Simulation summary

gas-phase reaction RuI2 → RuI + I by r2SCAN-D4//PBE0-D3(BJ) (remark: not checked against measurements; spin-orbit coupling is treated only roughly) → BDE_298 287.4 kJ mol⁻¹